Computed values

* amorphous SiO2 with 4.1 OH per nm², reaction iPrOH → OiPr* + H* (by O-H scission, opening one of the surface's Si-O bonds; iPrOH = isopropanol), 1.45 nm² cell, gas at 10 Pa: transition-state theory on r2SCAN+rVV10 (remark: this method missed its lab check on sticking probabilities; a higher saddle may lie on the way; a lower path may exist; one patch of a glass that a learned potential made; the slab has a lower form; with estimated vibrations) Arrhenius activation energy of the reaction from the adsorbed state (250 °C) 1.32 eV, log10 of the prefactor of the reaction from the adsorbed state in s⁻¹ (250 °C) 13.0, log10 of the rate constant of the reaction from the adsorbed state in s⁻¹ (250 °C) 0.2, log10 of the reverse rate constant in s⁻¹ (250 °C) 1.5, log10 of the forward rate per site in s⁻¹, ignoring the reverse reaction (250 °C) -3.1